DFT results

[PBEsol] ordered Cs₀.₅Rb₀.₅O(100) slab (#44), film thickness 4.2 Å: electron affinity χ = 0.9 eV
[PBE] HgPdRbCsI₆ (#119): ΔEf = -0.9 eV/atom
[PBE] PdNi₂Sb₄ (#12): DOS within ~0.4 eV of EF = 0.515 states/eV per atom
[PBE] TiZr₂HfN₂ (#38): DOS within ~0.4 eV of EF = 0.514 states/eV per atom
[PET-OMAD-S (machine-learned potential)] ordered GaAs₀.₅P₀.₅ (#8): mean atomic volume = 21 Å³/atom
[PBE] L12 Pd₃Sc(111) slab (#221), film thickness 4.6 Å: workfunction = 4.4 eV
[MACE-MPA-0 (machine-learned potential)] AlRu₂Ta (#123): lowest zone-center optical phonon frequency (negative if imaginary) = 136.3 cm⁻¹
[PET-OMAD-S (machine-learned potential)] ordered GaTe₀.₅Se₀.₅, 2D sheet: largest normal-mode wavenumber at the simulation cell's Brillouin-zone center = 284.8 cm⁻¹
[r2SCAN] V2AlC MAX phase (P63/mmc), neutral C-on-Al antisite, 32-atom cell: average outward displacement of the defect's nearest neighbors = -0.058 Å, largest atomic shift in the host crystal = 0.121 Å
[PBE] Sn₂ZrGeO₈ (#82), neutral Sn vacancy (4-fold site), 24-atom supercell: average outward displacement of the defect's nearest neighbors = 0.103 Å, largest atomic shift in the host crystal = 0.204 Å
[r2SCAN] ordered Hf₀.₂₅Ti₀.₇₅O₂ (#10), Ta-for-Ti substitution (site 1 of 2), substituted fraction x = 1/6: calculated widest DOS gap near the Fermi level EF = 2.542 eV, calculated E_gap (HOMO-LUMO) = 0.000 eV
[PBE] PtSeS, 2D sheet (remark: doubtful: it includes the strain energy of another functional's geometry): alloy formation energy referenced to the corresponding PtS₂ and PtSe₂ sheets = 3.487 meV per atom